Simulation summary

Compound; Space group; Theory; Result
trigonal Ac1 O6 Rh2; P-31m, No. 162; r²SCAN; valence-band separation Ev1 − Ev2 within the VBM spin channel 0.03 eV
orthorhombic Au3 Ga1 Zr2; Fmmm, No. 69; r²SCAN; "volume-normalized absorption cross section of a small nanosphere in water (400–700 nm) 14 μm²/μm³; volume-normalized absorption cross section of a small nanosphere in water (700–1350 nm) 4.7 μm²/μm³"
tetragonal indium(II) telluride; P4/m, No. 83; r2SCAN+rVV10; "In-5s N(EF) per eV per In atom 0.17; In-5p N(EF) per eV per In atom 0.092; Te-5s N(EF) per eV per Te atom 0.029; Te-5p N(EF) per eV per Te atom 0.22"
tetragonal O5 Se2 Y2 Zr2; I4/mmm, No. 139; r²SCAN; "mean atoms-in-molecules (AIM) basin volume for Y 13.6 Å³; mean atoms-in-molecules (AIM) basin volume for Zr 11.1 Å³; mean atoms-in-molecules (AIM) basin volume for O 16.4 Å³; mean atoms-in-molecules (AIM) basin volume for Se 28.3 Å³"
rhombohedral Al1 Ni16 Sr2; R3m, No. 160; r²SCAN; "Sr-4d N(EF) per eV per Sr atom 0.19; Ni-3d N(EF) per eV per Ni atom 1.03; Al-3p N(EF) per eV per Al atom 0.18"
KAgHg2Cl8; P-1; r2SCAN+rVV10; "number of electrons in occupied 3p states per K atom 6.0; centre of gravity of the occupied K 3p states with respect to the top of the valence band -11.34 eV; number of electrons in occupied 4d states per Ag atom 9.3; centre of gravity of the occupied Ag 4d states with respect to the top of the valence band -3.83 eV; number of electrons in occupied 5d states per Hg atom 9.9; centre of gravity of the occupied Hg 5d states with respect to the top of the valence band -5.29 eV"
triclinic Ge1 Pu1 Rb1 S4; P-1, No. 2; r2SCAN+rVV10; "nearest-neighbour Ge–S distance 2.19 Å; nearest-neighbour Pu–S distance 2.83 Å; nearest-neighbour Rb–S distance 3.27 Å"
orthorhombic Mn1 N2 Ra1; Cmce, No. 64; r²SCAN; Curie-Weiss temperature θCW 55 K